First-principles data

At the r²SCAN with HSE06 band edges level, O at the F position (OF) in orthorhombic barium fluoride (direct coordinates 0.36 0.25 0.43, Wyckoff symbol 4c) shows an emission width at 300 K (electron capture at charge 0) of 0.66 eV. At the r²SCAN+rVV10 level, Sn2Cl3F [#12] shows a volume of 26 Å³ per atom. According to DFT (r2SCAN), a (210)-oriented surface of Co2Ge (dicobalt germanide) [#62] (terminated by CoGe over Co) has a surface energy of 1.4 J/m². According to r²SCAN+rVV10, the (0001) surface of Ba2CuAuSb2 [P-6m2] (ending in half a plane of Ba over AuSb and, on the other side, ending in half a plane of Ba over CuSb) has a mean surface energy of 0.95 J/m² and a mean tensile surface stress averaged over directions of 0.2 N/m.